First-principles data

Q: What does HSE06 ΔSCF on r²SCAN geometries give for the nearest metal to an H on metal at an O vacancy holding one H (charge -1; with two electrons trapped on metals) in InGaZnO₄ in the amorphous phase (remark: not checked against measurements; a learned potential made the glass; most sites may ionize in a larger cell; some sites include a lasting rearrangement of the glass; most sites are probably less stable than at charge +1)?
A: The 1σ scatter in ΔEB(Ga 2p) over 18 sites where the atom is Ga is 0.21 eV and the 1σ scatter in ΔEB(In 3d) over 13 sites where the atom is In is 0.26 eV.